First-principles data

r2SCAN run on CGaNb2 in R3m finished: density of states N(E) averaged over approximately EF ± 0.2 eV = 0.379 states/eV per atom, mean Fermi speed = 5.024 10⁵ m/s, Drude plasma energy ħω_p averaged over directions = 4.746 eV, unscreened plasma energy in the basal plane = 5.552 eV, c-axis Drude plasma frequency = 2.437 eV, ρ × λ (directional average) = 12.91 10⁻¹⁶ Ω m²
WC run on CuIn3Y in I4mm finished: density of states N(E) averaged over approximately EF ± 0.2 eV = 0.232 states/eV per atom
r2SCAN+D3(BJ) run on ZrWIr6 in P-6m2, on the lattice of TaWIr6 finished: density of states N(E) averaged over approximately EF ± 0.2 eV = 0.382 states/eV per atom
r2SCAN run on C3Nb3W in R3m finished: density of states N(E) averaged over approximately EF ± 0.2 eV = 0.355 states/eV per atom
EV93 run on Hf2CrMn2Fe in C2/m (remark: doubtful) finished: density of states N(E) averaged over approximately EF ± 0.2 eV = 0.736 states/eV per atom, spin polarisation of the electronic states near the Fermi level = 15.52 %, highest spin moment of any atom = 2.157 Bohr magnetons
r2SCAN run on AuMo in Pmmn, in the TaAu lattice finished: density of states N(E) averaged over approximately EF ± 0.2 eV = 0.763 states/eV per atom
WC run on AlBaSc in I4/mmm (remark: doubtful: the average over energy may be far from the value at the Fermi level itself, and can even change the other way) finished: density of states N(E) averaged over approximately EF ± 0.2 eV = 0.780 states/eV per atom
r2SCAN run on C15 TaCo2 in Fd-3m finished: density of states N(E) averaged over approximately EF ± 0.2 eV = 0.778 states/eV per atom, spin polarisation of the electronic states near the Fermi level = 24.42 %, highest spin moment of any atom = 1.502 Bohr magnetons
WC run on TiMoAl in P63/mmc, on the lattice of TiNbAl finished: density of states N(E) averaged over approximately EF ± 0.2 eV = 0.617 states/eV per atom
r2SCAN run on Hf3Si2 in P4/mbm, -2% (110) biaxial strain finished: density of states N(E) averaged over approximately EF ± 0.2 eV = 0.638 states/eV per atom, strain energy = 13.33 meV/atom, avg. in-plane stress (+ = tension) = -6.004 GPa
HSE06 run on Ge3S3Se2Te in P3m1 finished: density of states N(E) averaged over approximately EF ± 0.2 eV = 0.253 states/eV per atom
PBEsol run on D0a Cu3Ti, ε_[010] = -1%, uniaxial finished: density of states N(E) averaged over approximately EF ± 0.2 eV = 0.655 states/eV per atom, strain energy = 0.536 meV/atom, axial stress under uniaxial loading (tensile positive) = -1.446 GPa